| crystal | symmetry | theory | remark | result |
|---|---|---|---|---|
| Co6GeIn (100) | P4/mmm, tetragonal | r²SCAN | - | E_surf 1.57 J m-2 |
| P-3m1 MgBe2N2(0001)/P-3m1 PtS2(0001) stack | - | r2SCAN+rVV10 | - | separation work 0.393 J m-2; closest atomic contact across the interface 2.71 Å; interface dipole potential step ΔV -0.317 eV |
| I41/amd Sn(110)/Immm Nb3B4(001) stack | - | r2SCAN+rVV10 | - | separation work 3.16 J m-2; closest atomic contact across the interface 2.79 Å; contact potential difference V_CPD 0.451 eV |
| I4/mmm Sr2ZnN2(001) on a Pm-3m SrTiO3(100) substrate, coincidence cell 3 | - | r2SCAN+rVV10 with HSE06 band edges | - | VBM of Sr2ZnN2 relative to SrTiO3 0.976 eV; CBM of Sr2ZnN2 relative to SrTiO3 -0.739 eV |
| I4/mmm Rb2CaH4(001)/P-3m1 ZrS2(0001) stack | - | r2SCAN+rVV10 | - | separation work 0.275 J m-2; closest atomic contact across the interface 3.47 Å; interface dipole potential step ΔV -1.33 eV |
| Fm-3m Cu(110)/F-43m NbFeSb(110) stack | - | r2SCAN+rVV10 | this method failed a lab check: work of separation | separation work 3.10 J m-2 |
| 2D heterostructure InOCl/Bi2Se3 | - | HSE06 with r2SCAN's spin-orbit shift | - | calculated bandgap of Bi2Se3 0.915 eV; calculated bandgap of InOCl 4.25 eV |
| Ibam SiS2(010) on Pm-3m SrTiO3(100) | - | r2SCAN+rVV10 | - | separation work 0.420 J m-2; closest atomic contact across the interface 2.82 Å; interface dipole potential step ΔV -0.940 eV |